V_O with added S near the a-SiO<sub>2</sub>/a-InGaZnO<sub>4</sub> interface, distance from interface 1 into the amorphous InGaZnO<sub>4</sub>: 6.4 Å by HSE06 (remark: one site in one model; the glass itself may hold the carrier; includes a wider rearrangement of the stack; an unsure charge correction; this method missed its lab check) → thermodynamic charge-state transition energy (+4/0) measured from the valence band top of amorphous InGaZnO<sub>4</sub> 2.02 eV